At the r²SCAN+rVV10 level, a Cl atom (bonded to Ge; accepting an H bond from O; one of 2 alike) of intact adsorbed GeCl2 on α-cristobalite SiO₂(101) slab with single (Q3) silanols at a coverage of 4.9 nm⁻² (0.61 nm⁻² coverage) shows an internuclear distance of the chlorine-germanium bond of 2.25 angstrom, a length of the hydrogen bond accepted from oxygen, measured between H and the acceptor of 2.37 angstrom and a vertical distance above the highest heavy atom of the adsorbate-free surface of 1.5 angstrom.

At the r²SCAN+rVV10 level, a Cl atom (bonded to Ge of the surface) of reacted HCl (split into Cl (on Ge) and H (on Ge)) on clean Ge(100)-p(2×2) surface with asymmetric dimers (0.78 nm⁻² coverage) (remark: other products may be lower) shows an adsorbate–surface Cl–Ge bond length of 2.19 angstrom and a vertical distance above the highest heavy atom of the adsorbate-free surface of 1.6 angstrom.

At the r²SCAN+rVV10 level, a Cl atom (in Cl3Ge; bonded to Ge, and to Ir of the surface; one of 2 alike) of reacted GeCl4 (split into Cl3Ge (on Ir) and Cl (on Ir)) on bare Ir(111) (coverage 0.98 per nm²) (remark: other products may be lower) shows an internuclear distance of the chlorine-germanium bond of 2.29 angstrom, an adsorbate–surface Cl–Ir bond length of 2.53 angstrom and a vertical distance above the highest heavy atom of the adsorbate-free surface of 2.6 angstrom.

According to r²SCAN+rVV10, a Cl atom (in Cl2Ge; bonded to Ge, and to Ru of the surface) of reacted GeCl4 (split into Cl2Ge (on O and Ru) and 2 × Cl (on Ru)) on Ru(0001), with a quarter layer of O in hcp hollows (2×2) (coverage 0.99 per nm²) (remark: other products may be lower) has an internuclear distance of the chlorine-germanium bond of 2.42 angstrom, an adsorbate–surface Cl–Ru bond length of 2.48 angstrom and a vertical distance above the highest heavy atom of the adsorbate-free surface of 1.3 angstrom.